Simulation summary

Crystal	Case	Theory	Remark	Result
gaseous CoCp(C2H4)2	name: (cyclopentadienyl)bis(ethylene)cobalt	ωB97M-V//ωB97X-D3(BJ)	not checked against measurements; the double hybrid and the other functionals disagree; spin-contaminated	adiabatic EA 0.44 eV; vertical electron detachment energy of the anion 0.91 eV
gaseous SiMePh	name: methyl(phenyl)silicon	ωB97M-V//ωB97X-D3(BJ)	not checked against measurements	adiabatic EA 0.77 eV
gaseous Rh(O2CH)	name: (formato)rhodium	CCSD(T)//ωB97X-D3(BJ)	not checked against measurements; a ground state's spin is unsure	adiabatic EA 1.09 eV; vertical electron detachment energy of the anion 1.48 eV
gaseous ZnMe(NC4H8)	name: methyl(pyrrolidino)zinc	B2GP-PLYP-D3(BJ)//ωB97X-D3(BJ)	not checked against measurements; the ion is at best metastable	adiabatic EA -0.31 eV; vertical electron detachment energy of the anion 0.59 eV
gaseous SnH3(SiMe3)	name: trihydrido(trimethylsilyl)tin	r2SCAN-D4//ωB97X-D3(BJ)	not checked against measurements; the ion is at best metastable	adiabatic EA -0.22 eV; vertical electron detachment energy of the anion 0.92 eV
gaseous B(allyl)Me	name: (allyl)(methyl)boron	ωB97M-V//ωB97X-D3(BJ)	not checked against measurements	adiabatic EA 1.12 eV
gaseous Ta(NEtMe)3	name: tris(ethylmethylamido)tantalum	B2GP-PLYP-D3(BJ)//ωB97X-D3(BJ)	not checked against measurements; spin-contaminated; an electronic state is unsure; the ion is at best metastable	adiabatic EA -0.41 eV; vertical electron detachment energy of the anion 0.01 eV
gaseous RhCp(C2H4)2	name: (cyclopentadienyl)bis(ethylene)rhodium	B2GP-PLYP-D3(BJ)//ωB97X-D3(BJ)	not checked against measurements; the ion is at best metastable	adiabatic EA -0.21 eV; vertical electron detachment energy of the anion 0.46 eV
gaseous NH2CH2CH2NH	-	ωB97M-V//ωB97X-D3(BJ)	not checked against measurements	adiabatic EA 0.79 eV
gaseous Sr(C5Me5)2	name: bis(pentamethylcyclopentadienyl)strontium	PBE0-D3(BJ)//ωB97X-D3(BJ)	not checked against measurements; more diffuse functions might bind the anion more	adiabatic EA 0.30 eV; vertical electron detachment energy of the anion 0.37 eV
gaseous Mo(NtBu)Br2	name: dibromo(tert-butylimido)molybdenum	r2SCAN-D4//ωB97X-D3(BJ)	not checked against measurements; a ground state's spin is unsure	adiabatic EA 1.54 eV; vertical electron detachment energy of the anion 2.13 eV
gaseous AlMe2(vinyl)	name: dimethyl(vinyl)aluminium	PBE0-D3(BJ)//ωB97X-D3(BJ)	not checked against measurements; the ion is at best metastable	adiabatic EA 0.12 eV; vertical electron detachment energy of the anion 0.80 eV
gaseous V(NH2)2	name: diamidovanadium	B2GP-PLYP-D3(BJ)//ωB97X-D3(BJ)	not checked against measurements; a ground state's spin is unsure; the ion may have a lower form	adiabatic EA 0.24 eV; vertical electron detachment energy of the anion 0.60 eV
gaseous AlH2(NEt2)	name: (diethylamido)dihydridoaluminium	r2SCAN-D4//ωB97X-D3(BJ)	not checked against measurements; the ion is at best metastable	adiabatic EA 0.16 eV; vertical electron detachment energy of the anion 0.73 eV
gaseous ZnCl(PH3)	name: chloro(phosphine)zinc	ωB97M-V//ωB97X-D3(BJ)	not checked against measurements	adiabatic electron affinity for forming the anion as weakly bound fragments 2.08 eV
gaseous TiHF	name: fluorohydridotitanium	B2GP-PLYP-D3(BJ)//ωB97X-D3(BJ)	not checked against measurements; a ground state's spin is unsure	adiabatic EA 0.56 eV; vertical electron detachment energy of the anion 0.58 eV